First-principles data

[r²SCAN] monoclinic La4CoCu in P2_1/m: small-sphere absorption in water over the 400–700 nm range = 18 μm²/μm³, small-sphere absorption in water over the 700–1350 nm range = 4.5 μm²/μm³
[r²SCAN] monoclinic Y4Ni3Pd in Pm: small-sphere absorption in water over the 400–700 nm range = 18 μm²/μm³, small-sphere absorption in water over the 700–1350 nm range = 5.3 μm²/μm³
[HSE] monoclinic RbTiP2O7 in P2_1/c: calculated minimum direct energy gap = 3.11 eV
[r²SCAN] Sc2NiSi2 in P4/mbm: bare intraband plasma frequency ħω_p = 2.26 eV, smallest principal value of unscreened ħω_p = 2.04 eV, lowest plasmon energy = 17.06 eV, total solar absorptance of an opaque surface = 50 %, T_lum (film thickness 10 nm) = 20 %, spectral width of the hyperbolic regime = 0.00 eV
[r²SCAN] tetragonal Sc2P in P4/nmm: magnetic polarization J = 0.060 T, P(EF) = 13 %
[r²SCAN] tetragonal Sr2Zn3Al4Ge in P-4m2: Drude plasma frequency = 4.16 eV, Fermi velocity vF (rms) = 6.81 ×10⁵ m/s, ρ0λ product = 20.9 ×10⁻¹⁶ Ω m², lowest free-carrier plasma energy = 3.05 eV, largest intraband plasma frequency = 4.61 eV, best-axis ρλ = 17.7 ×10⁻¹⁶ Ω m²
[r2SCAN+U shifted to the HSE06 gap] monoclinic Li2FeCr(PO4)2 in P2_1/m: 589 nm refractive index for polarization 26° off the c-axis = 1.68, RI at 589 nm (along b) = 1.69, refractive index for 589 nm light polarised at an angle of 28° to the a-axis = 1.70
[r²SCAN] tetragonal Ti2Ni9Si in P4/mmm: Drude plasma frequency = 1.91 eV, Fermi velocity vF (rms) = 3.11 ×10⁵ m/s, ρ0λ product = 42.7 ×10⁻¹⁶ Ω m², lowest free-carrier plasma energy = 1.23 eV, largest intraband plasma frequency = 2.18 eV, best-axis ρλ = 32.8 ×10⁻¹⁶ Ω m²